Within r2SCAN meta-GGA, LiLa2Ge4Si2 [Cmmm] is found to have a real part of the dielectric function at 633 nm of -5.3 and an imaginary part of the relative permittivity at 633 nm of 16. Within r2SCAN+U+rVV10 shifted to the HSE06 gap, RbYVBr6 [P-31c] is found to have a long-wavelength index of refraction of 1.76, a clamped-ion dielectric permittivity ε(∞) of 3.08, a n at 589 nm of 1.79, a long-wavelength refractive-index anisotropy of 0.022, a birefringence at a wavelength of 589 nm of 0.026 and an Abbe's number of 31. Within r2SCAN meta-GGA, MgIrAl5 [P4/mmm] is found to have a N(E_F) including spin-orbit coupling of 0.29 per eV per atom and a cohesive energy with SOC of 4.10 eV atom⁻¹. Within r2SCAN meta-GGA, Ti4ZnGeC2 [P-6m2] is found to have a real part of the dielectric function at 633 nm of -2.1 and an imaginary part of the relative permittivity at 633 nm of 19. Within r2SCAN meta-GGA, Nb6VRu [I4/mmm] is found to have an enthalpy of formation of -0.1 eV atom⁻¹. Ti2CdC [P63/mmc] was studied in r2SCAN meta-GGA, where its Im ε_inter at ħω = 3 eV equals 13 and its Im ε_inter at ħω = 5 eV equals 9.4. Zr2CoAl3 [R-3m] was studied in r2SCAN meta-GGA, where its highest spin moment in any atom-centred sphere equals 1.52 Bohr magnetons. CsPO2F2 [Pnma] was studied in r2SCAN+SOC, where its spin splitting of the valence band equals 0.00 meV, its valence-band spin-splitting strength α_v equals 0.00 eV Å, its magnitude of the conduction-band spin splitting equals 0.00 meV and its conduction-band spin-splitting coefficient α equals 0.00 eV Å.